Task: estimate the r2SCAN+rVV10 result for m-phase ZrO₂ (P21/c) with a tin content of 6.25% of all cations (in-plane cell vectors of the polar phase's (001) plane scaled by +2% biaxial strain, own orientation of lowest energy, one special quasi-random Zr₃₀Sn₂O₆₄ cell).
Answer: monoclinic angle 99.2 degrees, volume per cation site 35.27 Å³ and mean in-plane stress (positive if tensile) 0.1 GPa

Q: What does r2SCAN give for an O atom (bonded to 2 Ga and 1 Zn; 3.55 Å from the defect) at interstitial H (charge -1; as a hydroxyl; nearest metals Zn at 2.2 Å, Ga at 2.5 Å, Zn at 2.5 Å, Zn at 2.7 Å and Ga at 3.0 Å) in a-Ga-Zn-O (cation ratio Ga:Zn = 1:1) (remark: not checked against measurements; a learned potential made the glass; metals trap two of the electrons; without the cell's charged background, about 0.2 eV higher per unit of positive charge; with the core hole its sign may differ)?
A: The initial-state O 1s binding-energy shift (relative to its element's mean in the defect-free film) is 0.03 eV and the initial-state O 1s binding-energy shift (relative to the same atom without the defect) is -0.20 eV.

Q: What does r2SCAN ΔSCF give for the metal atom (of those within 4 Å) whose 1s level changes most at interstitial H (charge +1) in amorphous In-Ga-Zn-O (In:Ga:Zn = 2:1:1) (remark: not checked against measurements; a learned potential made the glass; some sites include a lasting rearrangement of the glass)?
A: The scatter (1σ) of the core-level Ga 2p binding-energy shift (over 7 sites where that is Ga) is 0.29 eV and the scatter (1σ) of the core-level In 3d binding-energy shift (over 19 sites where that is In) is 0.29 eV.

Task: estimate the r2SCAN on HSE06 geometries result for a defect pair of a Mg substitutional on Hf and a Sr substitutional on Hf in HfZrO₄ (Pc) (polar orthorhombic phase, Hf and Zr in alternate (001) planes, charge -1, spin 1/2, about C1 symmetry, nucleus: Sr with 7 O at 2.32 to 2.49 Å, part of the defect, 3.2 Å from the atom with the most spin) (remark: this charge is never the stable one).
Answer: net spin on the atom (in its Voronoi cell) 0.010 electrons